{"compound": "Sc6NpO12", "space_group": "R-3", "method": "r²SCAN shifted to the HSE06 gap", "ordinary refractive index at 589 nm": 2.13, "n_c(589 nm)": 2.07}
{"compound": "Bi2MoO6", "space_group": "Pbca", "method": "r²SCAN shifted to the HSE06 gap", "a-axis refractive index at 589 nm": 3.29, "n_b(589 nm)": 2.94, "n_c(589 nm)": 3.12}
{"compound": "CsRbPb2Sb2", "space_group": "P3m1", "method": "r²SCAN+rVV10 shifted to the HSE06 gap", "ordinary refractive index at 589 nm": 4.12, "n_c(589 nm)": 2.88}
{"compound": "Pb2RhF7", "space_group": "P21/c", "method": "r²SCAN shifted to the HSE06 gap", "n_b(589 nm)": 1.82, "n (λ = 589 nm, E at 28° to c)": 1.83, "refractive index at 589 nm in a direction 29° from the a axis": 1.84}
{"compound": "LiCdRuF6", "space_group": "P-31c", "method": "r²SCAN shifted to the HSE06 gap", "ordinary refractive index at 589 nm": 1.63, "n_c(589 nm)": 1.60}
{"compound": "LiCaUS4", "space_group": "Imma", "method": "r²SCAN+rVV10 shifted to the HSE06 gap", "a-axis refractive index at 589 nm": 2.21, "n_b(589 nm)": 2.44, "n_c(589 nm)": 2.46}
{"compound": "KMgPuBr6", "space_group": "P-31c", "method": "r²SCAN+rVV10 shifted to the HSE06 gap", "ordinary refractive index at 589 nm": 1.73, "n_c(589 nm)": 1.70}
{"compound": "Sm2Mn3Sb4S12", "space_group": "P-1", "method": "r²SCAN shifted to the HSE06 gap", "n (λ = 589 nm, E at 16° to c)": 3.35, "refractive index at 589 nm in a direction 49° from the a axis": 3.53, "589 nm refractive index along an indicatrix axis inclined at 41° to b": 3.75}